Computed values

clean (111) surface of copper, intact adsorbed trimethyl(pyrrolidino)silane, coverage = 0.67/nm2 / r2SCAN on r2SCAN+rVV10 geometries / work function Φ of the adsorbate/substrate system: 3.89 eV
clean (110) surface of tungsten, intact adsorbed MgCp2, coverage = 0.88/nm2 / r2SCAN on r2SCAN+rVV10 geometries (remark: partly dissociated, with a bond stretched by over 18%) / work function Φ of the adsorbate/substrate system: 3.57 eV
Ir(111), with a quarter layer of O in fcc hollows (2×2), reacted Co(CO)3(NO) (split into C2CoNO3 (on Ir) and CO (on Ir and O)), coverage 0.98 per nm² / r2SCAN on r2SCAN+rVV10 geometries (remark: other products may be lower) / work function Φ of the adsorbate/substrate system: 5.93 eV
clean (0001) surface of cobalt, intact adsorbed O3, coverage = 1.19/nm2 / r2SCAN on r2SCAN+rVV10 geometries (remark: at best metastable, as a reacted form is lower) / work function Φ of the adsorbate/substrate system: 5.49 eV
clean (111) surface of rhodium, intact adsorbed InCl3, coverage = 1.01/nm2 / r2SCAN on r2SCAN+rVV10 geometries (remark: at best metastable, as a reacted form is lower) / work function Φ of the adsorbate/substrate system: 5.24 eV
bare, distorted (100) surface of cubic TaN, reacted HI (split into I (on Ta) and H (on Ta)), coverage = 0.65/nm2 / r2SCAN on r2SCAN+rVV10 geometries (remark: the thin slab distorts; the surface is metastable, as it has a lower form; other products may be lower) / work function Φ of the adsorbate/substrate system: 3.84 eV